Computed values

Within rev-vdW-DF2, CHC adsorbed on Al-terminated Ni2Al3(10-11) is found to have a q$_{Bader}$(ads) of -2.50 e, an adsorbate-induced work function change, one adsorbate per 1.21 nm² of 0.05 eV and an ω$_{max}$ of the adsorbate (harmonic) of 2940 cm-1.